Simulation summary

[PET-OMat-S (machine-learned potential)] Rb2HgGeSe4 (I-42m), -1.5% biaxial strain in the (100) plane, other dimensions held: strain energy = 2.327 meV atom⁻¹, mean in-plane stress σ∥ (positive = tensile) = -0.818 GPa
[r²SCAN] CsRbTe2 (Pmc21), -1% biaxial strain in the (001) plane: strain energy = 0.636 meV atom⁻¹, mean in-plane stress σ∥ (positive = tensile) = -0.240 GPa
[GGA-PBEsol] rhombohedral KNbO3, -1.5% uniaxial strain along [1-100]: strain energy = 1.442 meV atom⁻¹, σ (uniaxial, tension positive) = -2.827 GPa
[PET-OMat-S (machine-learned potential)] PtCoO2 (R-3m), +3% biaxial strain in the (10-10) plane, other dimensions held: strain energy = 30.27 meV atom⁻¹, mean in-plane stress σ∥ (positive = tensile) = 14.37 GPa
[r²SCAN] wurtzite MgSe (P63mc), -1% biaxial strain in the (0001) plane: strain energy = 1.402 meV atom⁻¹, mean in-plane stress σ∥ (positive = tensile) = -0.865 GPa
[GGA-PBEsol] Au3VSe4 (P-43m), +1.5% biaxial strain in the (110) plane: strain energy = 2.083 meV atom⁻¹, mean in-plane stress σ∥ (positive = tensile) = 0.840 GPa
[MACE-MPA-0 (machine-learned potential)] Sn2GeSe3 (P3m1), -0.8% biaxial strain in the (11-20) plane (remark: doubtful): strain energy = 0.883 meV atom⁻¹, mean in-plane stress σ∥ (positive = tensile) = -0.680 GPa
[PET-OMAD-S+D3(BJ) (machine-learned potential)] BeMg2Zn2Te5 (R3m), +2.4% uniaxial strain along [1-100]: strain energy = 2.735 meV atom⁻¹, σ (uniaxial, tension positive) = 1.290 GPa
[MACE-MPA-0 (machine-learned potential)] CaF2-type NiSi2, +3% uniaxial strain along [110], other dimensions held: strain energy = 7.955 meV atom⁻¹, σ (uniaxial, tension positive) = 6.053 GPa
[r²SCAN+D3(BJ)] Ca3Sb2S4Te2 (R-3m), +1.5% biaxial strain in the (0001) plane, other dimensions held: strain energy = 4.293 meV atom⁻¹, mean in-plane stress σ∥ (positive = tensile) = 1.697 GPa
[r²SCAN] InAlP2 (P-4m2), +1.5% biaxial strain in the (110) plane: strain energy = 3.550 meV atom⁻¹, mean in-plane stress σ∥ (positive = tensile) = 1.642 GPa
[SevenNet-l3i5 (machine-learned potential)] MnCuGa (P63/mmc), +0.8% biaxial strain in the (11-20) plane: strain energy = 0.646 meV atom⁻¹, mean in-plane stress σ∥ (positive = tensile) = 0.899 GPa
[PET-OMat-S+D3(BJ) (machine-learned potential)] Al2PAs (R3m), +2.25% biaxial strain in the (0001) plane: strain energy = 11.52 meV atom⁻¹, mean in-plane stress σ∥ (positive = tensile) = 3.699 GPa
[LDA] AlB2-type MgB2 (P6/mmm), -3% uniaxial strain along [11-20] (remark: doubtful): strain energy = 11.08 meV atom⁻¹
[PET-OMat-S (machine-learned potential)] ScAl2N3 (I-4m2), -2.25% uniaxial strain along [100], other dimensions held: strain energy = 6.239 meV atom⁻¹, σ (uniaxial, tension positive) = -7.576 GPa
[r²SCAN] TiMnCoSn (F-43m), +1.5% biaxial strain in the (001) plane: strain energy = 7.093 meV atom⁻¹, mean in-plane stress σ∥ (positive = tensile) = 5.433 GPa
[r²SCAN] brownmillerite Sr2In2O5, +2.4% biaxial strain in the (100) plane: strain energy = 8.951 meV atom⁻¹, mean in-plane stress σ∥ (positive = tensile) = 3.772 GPa
[r²SCAN+D3(BJ)+SOC] 1T-HfSe2, -2.4% biaxial strain in the (0001) plane: strain energy = 14.08 meV atom⁻¹, mean in-plane stress σ∥ (positive = tensile) = -3.887 GPa
[PET-OMAD-S (machine-learned potential)] Cu2SnTe3 (Imm2), +2% biaxial strain in the (010) plane: strain energy = 6.045 meV atom⁻¹, mean in-plane stress σ∥ (positive = tensile) = 1.691 GPa
[MACE-MPA-0 (machine-learned potential)] In3BN3P (P3m1), +2% biaxial strain in the (11-20) plane, other dimensions held: strain energy = 8.409 meV atom⁻¹, mean in-plane stress σ∥ (positive = tensile) = 4.186 GPa
[AM05] CsRbK4Te2H2 (I4/mmm), -3% uniaxial strain along [110]: strain energy = 2.705 meV atom⁻¹, σ (uniaxial, tension positive) = -0.895 GPa
[MACE-MPA-0 (machine-learned potential)] CdZnSSe (Pmm2), -1.2% biaxial strain in the (001) plane: strain energy = 1.224 meV atom⁻¹, mean in-plane stress σ∥ (positive = tensile) = -0.670 GPa
[PET-MAD-S 1.6 (machine-learned potential)] MgCN2 (R-3m), -3% uniaxial strain along [11-20], other dimensions held: strain energy = 4.550 meV atom⁻¹, σ (uniaxial, tension positive) = -4.662 GPa
[GGA-PBEsol] RuPSe (P21/c), +1.5% biaxial strain in the (001) plane: strain energy = 8.925 meV atom⁻¹, mean in-plane stress σ∥ (positive = tensile) = 5.782 GPa
[r²SCAN] Cu2CdSnSe3Te (Cm), -1% biaxial strain in the (010) plane: strain energy = 1.538 meV atom⁻¹, mean in-plane stress σ∥ (positive = tensile) = -0.947 GPa
[r²SCAN] Mg4ZnO5 (I4/mmm), +2.4% biaxial strain in the (001) plane: strain energy = 9.851 meV atom⁻¹, mean in-plane stress σ∥ (positive = tensile) = 6.867 GPa
[WC] delafossite LaCuO2 (R-3m), +2% uniaxial strain along [11-20]: strain energy = 2.699 meV atom⁻¹, σ (uniaxial, tension positive) = 2.488 GPa
[r²SCAN] Zr3Sc3Ru2Pd4 (I4/mmm), +1.6% biaxial strain in the (110) plane (remark: doubtful): strain energy = 7.232 meV atom⁻¹
[GGA-PBEsol] bromellite (BeO), +2% uniaxial strain along [1-100]: strain energy = 3.289 meV atom⁻¹, σ (uniaxial, tension positive) = 7.653 GPa
[SevenNet-0 (machine-learned potential)] SrAg2Ga (R-3m), +0.8% uniaxial strain along [1-100]: strain energy = 0.254 meV atom⁻¹, σ (uniaxial, tension positive) = 0.404 GPa
[GGA-PBEsol] Sr2AsBr (R-3m), +1.2% biaxial strain in the (0001) plane: strain energy = 1.807 meV atom⁻¹, mean in-plane stress σ∥ (positive = tensile) = 0.746 GPa
[r²SCAN] ScAl3N4 (R3m), +1.5% biaxial strain in the (0001) plane, other dimensions held: strain energy = 7.163 meV atom⁻¹, mean in-plane stress σ∥ (positive = tensile) = 6.510 GPa